Simulation summary

- one Pd atom on a free-standing trigonal-prismatic (1H) MoSe2 monolayer lacking one Se atom in the upper face and the Se atom directly beneath it: RPBE on r2SCAN+rVV10 geometries (remark: the same calculation in r2SCAN+rVV10 missed its lab check) E_b at the lowest-energy site, relative to the free atom (positive = bound) 3.03 eV, ΔE_TS for atom permeation, referenced to the gas-phase atom -0.20 eV, most favorable site energy, adatom on the perfect sheet as reference -1.64 eV, E_TS for penetration vs. adatom on the pristine sheet 1.19 eV